DFT results

crystal	space group	system	theory	remark	result
Mn3Ge	I4/mmm	neutral Mn-on-Ge antisite, 32-atom cell	DFT-r2SCAN	-	D(E) averaged from about 0.4 eV below to about 0.4 eV above EF 0.582 states/eV per atom; spin polarisation in the vicinity of the Fermi level -24.92 %; total spin magnetic moment of the cell 8.974 Bohr magnetons; maximum site-projected spin moment 3.688 Bohr magnetons
Zr3Mn3Ir3Si2Ge	Imm2, orthorhombic	-	DFT-r2SCAN	-	mean atomic volume 14 Å3/atom
post-perovskite MgGeO3	-	C_O (4-fold site), site fraction 1/30	DFT-PBEsol	-	substitution energy E_sub 8.4 eV
Ti3Sn	Pm-3m, cubic	Ge_Sn, site fraction 1/8	DFT-PBEsol	-	substitution energy E_sub -0.5 eV
zinc blende GaN	F-43m, cubic	Ni_Ga, site fraction 1/16	DFT-r2SCAN	-	total spin magnetic moment of the cell 3 Bohr magnetons; maximum site-projected spin moment 1.750 Bohr magnetons
Y3HfNi8	R3m, rhombohedral	-	WC	-	D(E) averaged from about 0.4 eV below to about 0.4 eV above EF 0.701 states/eV per atom
V5Mo3(1 1 0) slab	P4/mmm, tetragonal	10.7 Å slab	DFT-r2SCAN	-	D(E) averaged from about 0.2 eV below to about 0.2 eV above EF 0.917 states/eV per atom
Al6PAs5	C222	neutral P-on-Al antisite (next to 3 As and 1 P), 48-atom cell, from the pure elements	DFT-r2SCAN	-	defect formation energy 3.2 eV
HfCo6Zn5	-	(010)-oriented film, thickness ≈ 12 Å, indexed as {110} in the underlying cubic cell	DFT-HSE06	doubtful: a missing or small moment may come from starting with too little spin, or none	work function Φ 4.6 eV
kyanite (Al2SiO5)	P-1, triclinic	Zn_Al (site 2 of 4), site fraction 1/8	MACE-MPA-0 (machine-learned potential)	-	substitution energy E_sub 5.4 eV
BaSrCu2O3	P-1, triclinic	-	DFT-r2SCAN	-	formation energy per atom -1.9 eV per atom
BaTiH4(11-20) slab	R-3m, rhombohedral	3.4 Å slab	HSE12s	doubtful: it includes the strain energy of another functional's geometry	surface energy γ 0.2 J m⁻²
MgAgBi	-	(110) film, about 12 Å thick, with Hg for the outermost Ag	DFT (LDA)	-	computed energy gap 0.0 eV
MgY2Au	P4/mmm, tetragonal	-	DFT-HSE06	doubtful: it includes the strain energy of another functional's geometry	formation energy per atom -0.5 eV per atom
TiW8(1 1 0) slab	I4/mmm, tetragonal	13.4 Å slab	DFT-r2SCAN	-	surface energy γ 3.4 J m⁻²
ScNbRuRh	F-43m, cubic	-	DFT (LDA)	-	D(E) averaged from about 0.2 eV below to about 0.2 eV above EF 0.827 states/eV per atom; Fermi velocity averaged over the Fermi surface 3.162 10⁵ m/s